O(ads) on Ru(0001) carrying 1.3 preadsorbed hfac ligands per square nanometre, 1.59 nm² cell, hfac: hexafluoroacetylacetonate; RPBE//rev-vdW-DF2 (remark: the same calculation in rev-vdW-DF2 missed its lab check on clean surfaces); formation energy with H2O(g) and H2(g) as reference states -0.25 eV
SiH2CH3 adsorbed on Si-terminated PtSi(011) (axes b < a < c) precovered with 4.4 PF3 per nm², surface cell area 1.58 nm²; rev-vdW-DF2 (remark: this method missed its lab check on clean surfaces; the layer rearranges into a lower form than its reference; the search may have missed a lower arrangement of the layer); formation energy relative to CH4(g), SiH4(g) and H2(g) 0.12 eV; change in adsorbate binding energy from the clean surface (positive = weakened, negative = strengthened) 0.90 eV
interstitial H near the interface of nitrided SiO2 on 4H-SiC(11-20), 4.9 Å into the amorphous SiO2 from interface 2, bonded to 1 O at charge +1, bonded to 1 Si at charge -1, Fermi level at the VBM of 4H-SiC, against H2 molecules; HISS (remark: one site in one model; its depth differs with its charge; not checked against measurements); formation energy of the defect with charge q = -1 4.38 eV
atomic H adsorbed on Si-terminated MnP-type RhSi(011) (axes b < a < c) precovered with 12.6 Si per nm², surface cell area 1.58 nm²; r2SCAN+rVV10//rev-vdW-DF2 (remark: the same calculation in rev-vdW-DF2 missed its lab check on clean surfaces; the search may have missed a lower arrangement of the layer); formation energy referenced to gas-phase H2 -0.47 eV; change in adsorbate binding energy from the clean surface (positive = weakened, negative = strengthened) -0.10 eV
CH3C(O)O on Ir(100); optB88-vdW//rev-vdW-DF2 (remark: the same calculation in rev-vdW-DF2 missed its lab check); formation energy relative to CH4(g), H2O(g) and H2(g) 1.08 eV
CH3CHI adsorbed on Rh(111) precovered with 1.9 (MeCp) per nm², 1.57 nm² cell; optB88-vdW//rev-vdW-DF2 (remark: the same calculation in rev-vdW-DF2 missed its lab check on clean surfaces; an adsorbed state may be short-lived); formation energy relative to CH4(g), HI(g) and H2(g) 1.11 eV
SiH2CH3 adsorbed on Ru/Si-terminated CsCl-type RuSi(110) precovered with 6.2 CO per nm², surface cell area 0.97 nm²; RPBE//rev-vdW-DF2 (remark: the same calculation in rev-vdW-DF2 missed its lab check on clean surfaces); formation energy relative to CH4(g), SiH4(g) and H2(g) 0.19 eV; change in adsorbate binding energy from the clean surface (positive = weakened, negative = strengthened) 0.62 eV
O atom in an interstitial position near the boundary between monoclinic HfO2(001) and amorphous SiO2, 5.4 Å into the amorphous SiO2 from interface 2, bonded to 2 Si at charge 0, bonded to 2 Si at charge -2, Fermi level at the VBM of monoclinic HfO2, against O2 molecules; DFT-HSE06 (remark: one site in one model; the defect moves or rebonds away from this site; not converged with the cell's size; not checked against measurements); formation energy of the defect with charge q = -2 6.28 eV
Ti(CH3C(CH3)O)(ads) on Ti5Si3(0001) (Si/Ti-terminated); rev-vdW-DF2 (remark: this method missed its lab check); formation energy taking Ti(s), CH4(g), H2O(g) and H2(g) as the reference states 0.08 eV
molecular N2 at an interstitial site in a-InGaZnO4 generated with a cooling rate of 3 K/ps, void-adjacent site where it sits as molecular N2 in charge state 0, neither N bonded to a metal, E_F at the CBM, relative to N2 gas; HSE06 (relaxed in HSE06) (remark: a learned potential made the glass; not checked against measurements; without dispersion; one site in one model; includes a lasting rearrangement of the glass); formation energy at charge 0 1.49 eV
B adatom on Mo(321) precovered with 16.2 B atoms per nm², surface cell area 1.11 nm²; RPBE//rev-vdW-DF2 (remark: the same calculation in rev-vdW-DF2 missed its lab check on clean surfaces; the search may have missed a lower arrangement of the layer); formation energy with BH3(g) and H2(g) as reference states -0.89 eV; change in adsorbate binding energy from the clean surface (positive = weakened, negative = strengthened) 0.22 eV
near-interface V_O in a HfO2/SiO2/Si(001) heterostructure, 4.6 Å into the amorphous HfO2 from interface 3, the second interface of SiO2 with HfO2, at a site bonded to 3 Hf, Fermi level at the VBM of Si, against O2 molecules; DFT-HSE06 (remark: one site in one model; not checked against measurements); formation energy of the defect with charge q = +1 6.10 eV; formation energy of the defect with charge q = 0 6.41 eV
Hf/N-terminated HfN(100) with adsorbed Hf(NH2)(HF)F3; optB88-vdW//rev-vdW-DF2 (remark: the same calculation in rev-vdW-DF2 missed its lab check; some starts fell apart, so it may be short-lived); formation energy taking Hf(s), HF(g), NH3(g) and H2(g) as the reference states -9.99 eV
H at an O vacancy site in amorphous In La oxide with In and La in the atomic ratio 5:1, mean over sites, Fermi level at the conduction band minimum, against ½O2 and ½H2; HSE06 (relaxed in HSE06) (remark: a learned potential made the glass; not checked against measurements; some of its traps are shallow in r2SCAN, and may ionise in a larger cell); formation energy at charge -1 4.49 eV
chlorine substituting for oxygen in amorphous indium gallium oxide with In:Ga = 1:5, O site, pre-defect bonds to Ga of 1.87/1.91/1.92 Å, E_F = E_C, vs. ½Cl2 and ½O2; DFT-r2SCAN (remark: a learned potential made the glass; not checked against measurements; one site in one model; includes a lasting rearrangement of the glass); formation energy at charge +1 1.76 eV
CH2CHCHC adsorbed on Ni/Si-terminated NiSi(010) (axes b < a < c); r2SCAN+rVV10//rev-vdW-DF2 (remark: the same calculation in rev-vdW-DF2 missed its lab check); formation energy with CH4(g) and H2(g) as reference states 3.72 eV